Simulation summary

Ga₆P₃Sb₂As (space group Pm, no. 6) / DFT (LDA) (remark: doubtful: it includes the strain energy of another functional's geometry) / mixing enthalpy with respect to Pm Ga₂PAs and Pm Ga₂PSb: 13.81 meV atom⁻¹